DFT results

Crystal, Space group, Case, measured, Functional, Remark, Result
Cs4GeTe4, P-43n, (211) surface, -, r²SCAN+rVV10, -, E_surf 0.26 J/m2
B2Ta5W4, Cmmm, -, -, r2SCAN, -, bulk modulus K 275 GPa
KNa8O3S9V3, P2_1, -, -, PBEsol, -, E_f -1.37 eV per atom
BeTe, F-43m, -, "density 5.09 g/cm³, cohesive energy 661 kJ/mol (heats of formation)", r²SCAN+rVV10, -, ρ 5.06 g/cm^3; E_hull (compound itself excluded from the hull) -461 meV per atom; E_coh 3.66 eV per atom
GeHfO5Pb, P-1, -, -, HSE06, -, theoretical smallest valence-to-conduction band separation at the same k-point 4.75 eV; bandgap calculated with spin–orbit coupling (SOC) 4.27 eV
Cs4S2SeTe3, P1, -, -, r²SCAN+rVV10, -, ρ 4.53 g/cm^3; E_hull (compound itself excluded from the hull) 14 meV per atom; E_coh 2.95 eV per atom
Cl2Hg2In4O2S4Se, Pm, -, -, r²SCAN+rVV10, -, volume 23.4 Å³/atom
MoTa, Imma, -, -, r2SCAN, -, ρ 13.77 g/cm^3; E_hull (compound itself excluded from the hull) 8 meV per atom; E_coh 6.98 eV per atom; total density of states (TDOS) at EF 0.55 per eV per atom
O4SnTi, I4_1md, -, -, r2SCAN, -, bulk modulus K 219 GPa
Fe3GeMg2N8Si2, P-4, -, -, r2SCAN, the magnetic order is undecided, maximum on-site magnetic moment 3.33 μB; saturation magnetisation μ_0M_s 0.27 T; absolute spin polarisation at the Fermi level 100 %; energy of the lowest non-ferromagnetic order relative to the ferromagnetic state -297 meV per magnetic atom
AlB12Mg3Ti2, P6mm, -, -, r2SCAN, -, bulk modulus K 188 GPa
NaIrSe2, P-3m1, -, -, r²SCAN+rVV10, -, G 39 GPa; elastic modulus 98 GPa
Mo2Al3B2, Cmmm, spin-orbit: if heavy, -, r2SCAN, -, "phonon-limited resistivity at 300 K along the most conductive direction (r2SCAN, with any spin-orbit correction) 12.12 μΩ cm; maximum-to-minimum directional resistivity ratio from r2SCAN with any spin-orbit coupling correction 5.46; Ziman resistivity ρe-ph at T = 77 K (r²SCAN plus SOC correction, if any) 1.75 μΩ cm; (1/ρ)(dρ/dT) of the phonon-limited resistivity at 300 K in r2SCAN with any SOC correction 0.415 % per K; τ_Drude (300 K, r2SCAN, SOC-corrected where applicable) 11.7 fs; unscreened plasma frequency (r2SCAN, spin-orbit corrected where applicable) 4.90 eV"
AlBMgO4, Imma, -, -, a fit to the RPA's screening (on r²SCAN's bands), -, screening parameter μ 1.54 Å⁻¹
Ba2CaS6Sc2, C2/c, -, -, r2SCAN, -, E_f -2.31 eV per atom
Ge3O8Pt, Cmmm, -, -, HSE06, -, volume 9.6 Å³/atom